DFT results

ZrOs$_{2}$ (P6$_{3}$/mmc), geometry optimized at the r²SCAN level by PBEsol + Boltzmann transport with a constant mean free path (remark: the same calculation in r2SCAN missed its lab check) -> apparent carrier density from the size of the mean Hall coefficient at 295 K 6.25 ×10²² cm⁻³, Hall mobility at 295 K per nm of mean free path 0.625 cm²/(V s)
silicon–fluorine bond cleavage by NH$_{3}$ in aqueous media on a halogen-etched silicon surface modeled as a Si(SiH$_{3}$)$_{3}$–F cluster, plus 3 explicit H2O, etchant conc. 1 M, proceeding associatively by ωB97M-V/C-PCM//B3LYP-D4 (remark: this method missed its lab check; the change with temperature is unreliable) -> log10 of the Eyring rate per bond in s⁻¹ (80 °C, 1 mol/L of etchant) -0.7
amorphous In-Ga-Zn oxide (In:Ga:Zn = 1:1:2), O atom (bonded to 2 In and 2 Zn; 3.28 Å from the defect) at an O vacancy (charge 0; the missing O was bonded to 1 Ga and 2 Zn; nearest metals Ga at 1.5 Å, Zn at 1.6 Å, Zn at 2.0 Å, Zn at 3.5 Å and Zn at 3.6 Å) by r2SCAN (remark: not checked against measurements; a learned potential made the glass; with the core hole its sign may differ) -> initial-state O 1s binding-energy shift (relative to its element's mean in the defect-free film) -0.42 eV, initial-state O 1s binding-energy shift (relative to the same atom without the defect) 0.15 eV
low-density non-crystalline InGaZnO$_{4}$ (mass density 5.53 g/cm³), O atom (bonded to 1 In, 1 Ga and 2 Zn; 2.92 Å from the defect) at interstitial H (charge +1; as a hydroxyl; nearest metals Zn at 2.5 Å, In at 2.6 Å, In at 2.6 Å, In at 2.7 Å and Ga at 2.9 Å) by LAK on r2SCAN geometries (remark: such values missed their lab check; a learned potential made the glass; the sign means little, as η is near 1) -> quadrupole coupling C_Q of ¹⁷O -2.84 MHz
mono-H-terminated Si(111), one H per top-layer Si, etch step (*Si)SiCl3 + Cl(g) → *Si• + SiCl4(g) (Cl• breaking the last Si-Si back bond), surface unit cell of 1.15 nm² by RPBE//r2SCAN+rVV10 (remark: r2SCAN+rVV10 missed its lab check on barriers; a barrierless path may exist; a lower path may exist; semilocal DFT tends to lower or remove radicals' barriers; the saddle covers only part of the step; the saddle may be that of another motion) -> activation barrier (from the adsorbed state) -0.03 eV, reverse barrier (from the adsorbed products) 1.62 eV, overall barrier (largest rise from any state to a later one, desorption included) 0.00 eV
a-SiCN:H with 39 at.% H (modeled as Si$_{36}$N$_{22}$C$_{28}$H$_{54}$), reaction Si-C + H2S → Si-SH + H-C of one molecule with one Si-C bond, scission of one 1.92 Å bond chosen for its low-lying transition state, with 2 N and 2 C around the attacked silicon and 1 H and 3 Si around the leaving carbon, whose other bonds lie 93°, 102° and 146° from it by PBE0-D3(BJ) on r2SCAN+rVV10 geometries (remark: the glass is a bond-switching model) -> computed gap of the cell at Γ (before the molecule comes) 5.49 eV, computed gap of the cell at Γ (with the molecule beside it, before it reacts) 5.52 eV, computed gap of the cell at Γ (in the product) 5.32 eV
W on Se's site in free-standing monolayer WSe2 (2H) under 4% biaxial tension by r2SCAN+rVV10 + spin-orbit coupling (remark: such values missed their lab check) -> transition level above valence band (+2/+1) -0.78 eV, transition level below conduction band (+2/+1) 1.74 eV, transition level relative to the vacuum level (+2/+1) -6.04 eV, transition level above valence band (+1/0) 0.05 eV, transition level below conduction band (+1/0) 0.92 eV, transition level relative to the vacuum level (+1/0) -5.21 eV
gas-phase ion-pair formation e⁻ + AlH2(NEtMe) → AlH(NEtMe)⁺ + H⁻ + e⁻ by CCSD(T)//ωB97X-D3(BJ) (remark: not checked against measurements) -> thermochemical threshold energy at 0 K 9.19 eV
anatase titania (I4$_{1}$/amd), N$_\text{O}$-N$_\text{O}$ associate, ground-state configuration in each charge state by HSE06 (remark: the pair may not be bound; not checked against measurements) -> relaxation volume (charge -2, Fermi level at the valence band top) 4.0 Å³, relaxation volume (charge -2, Fermi level at the conduction band bottom) 4.4 Å³, slope of the formation energy with tensile biaxial strain in the (001) plane (charge -2, Fermi level at the valence band top) -179 meV/%, slope of the formation energy with tensile strain under uniaxial stress along [100] (charge -2, Fermi level at the valence band top) -71 meV/%
a-InGaZnO (In:Ga:Zn = 1:3:6), Zn atom (bonded to 4 O; 2.86 Å from the defect) at interstitial H (charge -1; as H on metal; nearest metals Zn at 1.7 Å, In at 1.9 Å, Zn at 2.8 Å, Zn at 2.9 Å and Zn at 3.2 Å) by LAK on r2SCAN geometries (remark: such values missed their lab check; a learned potential made the glass; usually not the lowest form at this charge) -> quadrupole coupling C_Q of ⁶⁷Zn 25.9 MHz
the gas-phase dissociative ionization e⁻ + MoO2ClBr → MoO2Br + Cl⁺ + 2 e⁻ by B2GP-PLYP-D3(BJ)//ωB97X-D3(BJ) (remark: not checked against measurements) -> thermochemical threshold energy at 0 K 17.26 eV
GeAsSe (Pnna), interstitial B, with the pure elements as reservoirs by rev-vdW-DF2 with HSE06 band edges (remark: a lower state may be missing; the guest may have taken a host atom's site; not checked against measurements) -> formation energy with Fermi level in mid gap 1.42 eV, most stable charge with Fermi level in mid gap 1 e